Simulation summary

We ran DD-PBE0 on HSE06 geometries on Fe on Ge's site in rutile GeO2 [P42/mnm] (charge 0, spin 1, about D2h symmetry, nucleus: O with 3 Ge at 1.87 to 1.93 Å, 4.31 Å from the atom with the most spin, mean of 2 alike) and found that its isotropic ¹⁷O hyperfine coupling a is 0.26 MHz, its axial ¹⁷O hyperfine coupling b (A∥ = a + 2b) is 0.38 MHz, its quadrupole coupling eQVzz/h of ¹⁷O is 8.21 MHz and its net spin on the atom (in its Voronoi cell) is -0.004 electrons. We ran harmonic transition-state theory on rev-vdW-DF2 on the elementary step MoF5* → MoF4* + F* on Al-covered Mo(110) with 14.3 preadsorbed Al atoms per nm² (simulation cell of 1.12 nm² in the surface plane) (remark: this method missed its lab check on clean surfaces' barriers; may be too fast, as any rise to the separated fragments isn't counted) and found that its log10 of the reaction probability per collision from the gas (300 °C) is 0.0. We ran r2SCAN+rVV10 on the etch step (*Ge)2(*GeH)Ge(OH) + HF(g) + H2O(g) → (*Ge)2GeF(OH) + *GeH2 + H2O(g) (HF breaking the Ge-Ge dimer bond, with H2O as the proton's relay) on Ge(100)-(2×1), with one OH and one H on each dimer, and every OH on the same side of the row (at the Ge that starts bonded to O at 1.80, Ge at 2.44, Ge at 2.45 and Ge at 2.51 Å, whose 2.51 Å bond breaks, 1.28 nm² cell) (remark: so low a frequency is only rough) and found that its lower bound on the transition state's imaginary frequency is 101 cm-1. We ran DD-r2SCAN on a Ge_C-Be_C pair in carbon [Fd-3m] (global-minimum configuration found for each charge state) (remark: the pair may not be bound) and found that its relaxation volume (charge -2, Fermi level at the valence band top) is 14.3 Å³, its relaxation volume (charge -2, Fermi level at the conduction band bottom) is 12.6 Å³, its slope of the formation energy with tensile biaxial strain in the (001) plane (charge -2, Fermi level at the valence band top) is -749 meV/%, its slope of the formation energy with tensile strain under uniaxial stress along [110] (charge -2, Fermi level at the valence band top, minimum over orientations) is -382 meV/% and its slope of the formation energy with tensile strain under uniaxial stress along [110] (charge -2, Fermi level at the valence band top, maximum over orientations) is -359 meV/%. We ran r2SCAN+rVV10//rev-vdW-DF2 on the reaction Ir(C2H4)2(acac)* + O* → Ir(C2H4)2* + CH3C(O)2CHC(CH3)O* on Ir(100) (acac: acetylacetonate) (remark: the same calculation in rev-vdW-DF2 missed its lab check; the path may rise further; only an estimate, as no saddle converged) and found that its activation barrier from the separately adsorbed reactants is 0.95 eV. We ran PBE0-D3(BJ)//ωB97X-D3(BJ) on neutral loss of NiPr2 on electron ionization of gaseous TeCl(NiPr2) (products: TeCl⁺ + NiPr2 + 2 e⁻) (remark: not checked against measurements) and found that its thermochemical threshold energy at 0 K is 10.78 eV. When a H_i-H_i pair in zircon (ZrSiO4) (charge -1, spin 1/2, about C1 symmetry, nucleus: O with 1 Si at 1.61 Å and 2 Zr at 2.18 to 2.19 Å, 2.19 Å from the atom with the most spin) is calculated with DD-PBE0 on HSE06 geometries (remark: this charge is never the stable one), the isotropic ¹⁷O hyperfine coupling a is 4.41 MHz, the axial ¹⁷O hyperfine coupling b (A∥ = a + 2b) is -1.61 MHz, the quadrupole coupling eQVzz/h of ¹⁷O is -2.81 MHz and the net spin on the atom (in its Voronoi cell) is 0.032 electrons. When Ta substituting for Al at the Σ5 (310)[001] symmetric tilt grain boundary in L12 Al3Sc (one solute atom per 1.06 nm²) is calculated with GGA-PBEsol (remark: not checked against measurements), the Rice-Wang change in the work of separation per solute atom (negative if embrittling) (solute at its most stable site on either fracture surface) is 0.92 eV.